| compound | system | functional | remark | result |
|---|---|---|---|---|
| reaction SiF* + H* → HF* + Si* on Si-terminated hexagonal MoSi2(10-11) | - | harmonic transition-state theory on optB88-vdW//rev-vdW-DF2 | the same calculation in rev-vdW-DF2 missed its lab check on barriers | log10 of the forward rate constant in s⁻¹ (200 °C, per site at unit coverages) -7.5; log10 of the forward rate constant in s⁻¹ (300 °C, per site at unit coverages) -3.8; log10 of the forward rate constant in s⁻¹ (400 °C, per site at unit coverages) -1.3; log10 of the backward rate constant in s⁻¹ (300 °C, per site at unit coverages) 8.6 |
| gas-phase reaction GeMe3(NHiPr) → GeMe3(NH2) + propene | - | PBE0-D3(BJ) | not checked against measurements | activation enthalpy at 298 K (one step) 260.1 kJ/mol; activation entropy at 298 K and 1 bar (one step) -3 J/(mol K) |
| non-defect Ga-O bond near the interface of a-InGaZnO<sub>4</sub> covered by a-HfO<sub>2</sub> | 1.4 Å into the amorphous InGaZnO4 from interface 2, total charge 0, reaction: among the atoms of Ga-O + H2, a step that breaks Ga-O and H-H and forms Ga-O, In-H, Zn-O and O-H | HSE06 hybrid DFT | one path at one site in one model; a more direct path may be much lower; not checked against measurements | energy of the transition state relative to the neutral site alone and H2 in the gas 2.39 eV |
| a-In–Ga–Zn–O with cation ratio In:Ga:Zn = 3:1:2 | O atom (bonded to 1 In, 1 Ga and 2 Zn; 2.91 Å from the defect) at an O vacancy (charge +2; the missing O was bonded to 2 In and 2 Zn; nearest metals Zn at 2.1 Å, In at 2.4 Å, In at 2.5 Å, Zn at 2.5 Å and In at 3.2 Å) | r2SCAN meta-GGA | such values missed their lab check; a learned potential made the glass | quadrupole coupling C_Q of ¹⁷O -3.10 MHz; field-gradient asymmetry η 0.53 |
| hydroxylated α-Al<sub>2</sub>O<sub>3</sub>(0001) (15.3 bridging OH/nm²) | band of the Si-N stretch of N bonded to two C and Si (one mode per cell) at the reacting site after the step O-H* + SiMe2(NMe2)2 → O-SiMe2(NMe2)* + HNMe2, 1.4 nm² cell | rev-vdW-DF2 | not checked against measurements; the product may have lower forms | infrared intensity (per cell, field normal to the surface) 0.2 km/mol |
| bare tungsten(110) | reaction [C2H6N]* + HfCp2Me2 → Me* + [C2H6N]Hf(C5H5)2Me (HfCp2Me2 = bis(cyclopentadienyl)dimethylhafnium) at a full inhibitor layer of bis(dimethylamino)dimethylsilane (bound by SiMe2(NMe2)2 → SiC4H12N* + C2H6N*; 1.3 per nm²), 1.48 nm² cell | r²SCAN+rVV10 | not checked against measurements | transition-state energy (relative to the separated reactants) 1.36 eV; activation barrier (from the adsorbed state) 2.12 eV; reaction energy (from the separated reactants to the adsorbed products) -0.55 eV; reaction energy (from the separated reactants to the separated products) 0.26 eV |
| a-In–Ga–Zn–O with cation ratio In:Ga:Zn = 1:3:2 | In atom (bonded to 5 O at 2.02 to 2.33 Å), defect-free, quenched sample 1 | r²SCAN with semicore states | such values missed their lab check, which had only other elements; a learned potential made the glass | quadrupole coupling C_Q of ¹¹⁵In -346 MHz |
| Rh(CH<sub>3</sub>CH(CH<sub>2</sub>)CH<sub>3</sub>) adspecies on (110)-oriented RhAl ending in a mixed Al/Rh layer | - | RPBE//rev-vdW-DF2 | the same calculation in rev-vdW-DF2 missed its lab check | formation energy (against Rh(s), CH4(g) and H2(g)) 3.83 eV |
| loss of one H atom from adsorbed C<sub>2</sub>H<sub>2</sub> to the Ru(0001) surface, leaving CHC* and H* | - | optB88-vdW//rev-vdW-DF2 | not checked against measurements | reaction energy (each species adsorbed separately) -0.02 eV |
| NMe3 adsorbed on amorphous SiO2 with 2.1 OSiMe3 and 2.1 OH per nm² | coverage 0.69 per nm², intact | r²SCAN+rVV10 | one small patch, and a learned potential made the glass; the surface is metastable, as it has a lower form | deformation energy of the surface 0.02 eV; deformation energy of the adsorbate 0.00 eV; interaction energy of the deformed adsorbate and surface -0.45 eV; nonlocal dispersion term of the adsorption energy -0.32 eV |
| amorphous In-Ga oxide (In:Ga = 1:5) | Ga atom (neighbours O at 1.85, 1.88, 1.89 and 2.05 Å; nearest metal Ga at 2.71 Å; 1.48 Å from the defect) at an O vacancy (charge +1; the missing O was bonded to 3 Ga; nearest metals Ga at 1.5 Å, Ga at 1.9 Å, Ga at 2.1 Å, Ga at 3.2 Å and Ga at 3.5 Å) | LAK on r²SCAN geometries | a learned potential made the glass; this form is never the stable one in HSE06 | net s spin on the atom (in its PAW sphere) 0.017 electrons; net p spin on the atom (in its PAW sphere) 0.021 electrons; net d spin on the atom (in its PAW sphere) 0.014 electrons |
| the gas-phase dissociative ionization e⁻ + CF2BrCF2Br → CF2Br⁺ + CF2Br + 2 e⁻ | parent molecule: 1,2-dibromotetrafluoroethane | r²SCAN-D4//ωB97X-D3(BJ) | - | thermochemical threshold energy at 0 K 11.80 eV |